Computed values

HSE06 on r2SCAN geometries predicts that a Ga atom (bonded to 5 O; 3.39 Å from the defect) at an O vacancy (charge +2; the missing O was bonded to 3 In; nearest metals In at 2.2 Å, In at 2.3 Å, In at 2.4 Å, Zn at 2.8 Å and Ga at 3.4 Å) in a-InGaZnO4 (cooling rate 3 K/ps) (remark: such values missed their lab check; a learned potential made the glass; includes a lasting rearrangement of the glass) has a C_Q (e²qQ/h) of ⁷¹Ga of 22.6 MHz.
HSE06 on r2SCAN geometries gives a Ga atom (bonded to 4 O; 3.63 Å from the defect) at an O vacancy (charge +2; the missing O was bonded to 2 In and 2 Ga; nearest metals In at 2.1 Å, Ga at 2.4 Å, Ga at 2.5 Å, In at 2.5 Å and Ga at 3.6 Å) in amorphous oxide of In and Ga in the atomic ratio 1:2 (remark: such values missed their lab check; a learned potential made the glass) a C_Q (e²qQ/h) of ⁷¹Ga of -9.7 MHz.